monoclinic AlGaZnGeN4 (Pc) (temperature: 300, bands: hse06, doping: 19) was studied in Boltzmann transport at a constant relaxation time (r2SCAN's bands fitted to HSE06's, with spin-orbit coupling), where its CRTA Seebeck coefficient α at 300 K for 10¹⁹ cm⁻³ electron doping equals -138 μV/K, its electron conductivity effective mass at 300 K and a carrier concentration of 10¹⁹ cm⁻³ equals 0.26 m_e, its N_v*K* (n-type, 10¹⁹ cm⁻³, 300 K) equals 1.0, its doping-optimized n-type power factor at 300 K for a 10 fs scattering time equals 2.1 μW/(cm K²), its maximum n-type power factor along the best axis at 300 K (τ = 10 fs) equals 2.2 μW/(cm K²) and its thermoelectric power factor (PF) anisotropy ratio, best/worst axis, with electron doping optimized for the best axis (T = 300 K) equals 1.1.
Within a constant relaxation time in r2SCAN with spin-orbit coupling, orthorhombic In4Te2S (P2_12_12) (temperature: 300, doping: 19) is found to have a CRTA Seebeck coefficient α at 300 K for 10¹⁹ cm⁻³ electron doping of -117 μV/K and a S (p = 10¹⁹ cm⁻³, T = 300 K, constant τ) of 302 μV/K.
orthorhombic InKSb3P (Pnma) (temperature: 300, doping: 19) was studied in a constant relaxation time in r2SCAN with spin-orbit coupling, where its CRTA Seebeck coefficient α at 300 K for 10¹⁹ cm⁻³ electron doping equals -323 μV/K and its S (p = 10¹⁹ cm⁻³, T = 300 K, constant τ) equals 223 μV/K.
Within Boltzmann transport at a constant relaxation time (r2SCAN's bands fitted to HSE06's, without spin-orbit coupling), tetragonal gallium monophosphide (P4_2/mnm) (temperature: 300, bands: hse06, doping: 19) is found to have a CRTA Seebeck coefficient α at 300 K for 10¹⁹ cm⁻³ electron doping of -199 μV/K, an electron conductivity effective mass at 300 K and a carrier concentration of 10¹⁹ cm⁻³ of 0.29 m_e, a N_v*K* (n-type, 10¹⁹ cm⁻³, 300 K) of 1.9, a doping-optimized n-type power factor at 300 K for a 10 fs scattering time of 4.4 μW/(cm K²), a maximum n-type power factor along the best axis at 300 K (τ = 10 fs) of 4.8 μW/(cm K²) and a thermoelectric power factor (PF) anisotropy ratio, best/worst axis, with electron doping optimized for the best axis (T = 300 K) of 1.4.